CdBeTe2 [Pmc21], T = 600 K; r²SCAN+rVV10; frequency ω at which the normalized cumulative κ_L reaches 50% 31 1/cm; frequency ω at which the normalized cumulative κ_L reaches 90% 91 1/cm